{"formula": "NaAsTe2", "sg": "P21", "case": "gap: HSE06, wavelength: 1550, thickness: 500", "xc": "r2SCAN with spin-orbit coupling, by independent particles and with the shift to HSE06's gap, at long wavelengths", "long-wave refractive index by independent particles with spin-orbit coupling": 3.52, "long-wave birefringence by independent particles with spin-orbit coupling": 0.394}